First-principles data

r²SCAN+rVV10 shifted to the HSE06 gap predicts that CsRbMgBr4 (space group P2_1/m) has a refractive index at long wavelengths of 1.68, an electronic permittivity of 2.81, a refractive index at 589 nm of 1.70, a birefringence at long wavelengths of 0.011, a birefringence at 589 nm of 0.011 and a Abbe number of 38. r²SCAN+rVV10 shifted to the HSE06 gap gives C8H18N10S2 (space group P-1) a refractive index at long wavelengths of 1.79, an electronic permittivity of 3.22, a refractive index at 589 nm of 1.86, a birefringence at long wavelengths of 0.412, a birefringence at 589 nm of 0.530 and an onset of direct absorption at 1 per μm of 3.34 eV. r²SCAN shifted to the HSE06 gap predicts that Ga2SeS2 (space group Cc) has a refractive index at long wavelengths of 2.42, an electronic permittivity of 5.87, a refractive index at 589 nm of 2.56, a birefringence at long wavelengths of 0.038, a birefringence at 589 nm of 0.043 and an onset of direct absorption at 1 per μm of 2.86 eV. r²SCAN shifted to the HSE06 gap predicts that RaCe2CoS5 (space group I4/mcm) has a refractive index at long wavelengths of 2.43, an electronic permittivity of 5.92, a refractive index at 589 nm of 2.64, a birefringence at long wavelengths of 0.063, a birefringence at 589 nm of 0.195 and an onset of direct absorption at 1 per μm of 2.39 eV.